Simulation summary

With r2SCAN, we obtain for Zn6Sb [P4/mmm] an interband part of Im ε(ω) at a photon energy of 0.5 eV of 81, an interband part of Im ε(ω) at a photon energy of 0.75 eV of 96, an interband part of Im ε(ω) at a photon energy of 1 eV of 44, an interband part of Im ε(ω) at a photon energy of 1.25 eV of 26, an interband part of Im ε(ω) at a photon energy of 1.5 eV of 23 and an interband part of Im ε(ω) at a photon energy of 2 eV of 16.

Calculations on K3Zn2SnF9 [P-3m1] with r2SCAN yield an electron band mass of 0.81 m₀.

Calculations on V4InGeN2 [P-6m2] with r2SCAN yield a V-3d N(E_F) per eV per V atom of 0.81, an In-5s N(E_F) per eV per In atom of 0.032, an In-5p N(E_F) per eV per In atom of 0.13, a Ge-4s N(E_F) per eV per Ge atom of 0.010, a Ge-4p N(E_F) per eV per Ge atom of 0.15 and a N-2p N(E_F) per eV per N atom of 0.063.

With r2SCAN+U, we obtain for Mn2P5O15 [P2/c] a Mn 3d orbital occupancy per atom of 4.9, a mean energy of the filled manganese 3d states measured from the Fermi level of -3.38 eV, a P 3p orbital occupancy per atom of 1.0, a mean energy of the filled phosphorus 3p states measured from the Fermi level of -6.95 eV, an O 2p orbital occupancy per atom of 4.9 and a mean energy of the filled oxygen 2p states measured from the Fermi level of -4.51 eV.

With r2SCAN, we obtain for YMn4Ga4Al4 [I4/mmm] an interband part of Im ε(ω) at a photon energy of 3 eV of 17 and an interband part of Im ε(ω) at a photon energy of 5 eV of 12.

With r2SCAN, we obtain for YInSn [Cmcm] a ΔH_f of -0.59 eV/atom.

With r2SCAN, we obtain for MgZr2Pt [P4mm] a CIELAB lightness L* of 82, a color coordinate a* of 0.00, a b* of 2 and a chroma (C*_ab) of 2.

Calculations on SrLaPt2Ga2 [P-3m1] with r2SCAN yield a reflectance (λ = 450 nm) of 38 %, a reflectance (λ = 550 nm) of 50 %, a reflectance (λ = 633 nm) of 57 % and a reflectance (λ = 650 nm) of 60 %.

With r2SCAN+rVV10, we obtain for C26H46O4 [P-1] a ⟨V_Bader⟩(C) of 8.4 Å^3, a ⟨V_Bader⟩(H) of 6.7 Å^3 and a ⟨V_Bader⟩(O) of 13.8 Å^3.

With r2SCAN, we obtain for Ni3Cu2Ga2 [C2/m] a stiffness matrix element C44 of 67.6 GPa, a stiffness matrix element C55 of 49.7 GPa, a stiffness matrix element C66 of 103 GPa, a stiffness matrix element C15 of -50.5 GPa, a stiffness matrix element C25 of 21.1 GPa and a stiffness matrix element C35 of 25.3 GPa.

Calculations on BaAgBiS3 [P21/m] with r2SCAN+rVV10 shifted to the HSE06 gap yield a theoretical absorption onset energy minus bandgap of 0.64 eV, a photon energy hν at the 10 per micron onset of direct absorption of 3.18 eV, a direct optical absorption coefficient α at λ = 589 nm of 0.35 per μm and a limiting efficiency of a 0.5-micrometre-thick solar cell based on the direct absorption spectrum of 11.6 %.

Calculations on HfVRhAl [F-43m] with r2SCAN yield a mean atomic spin moment of vanadium including its induced spin density of 3 μB.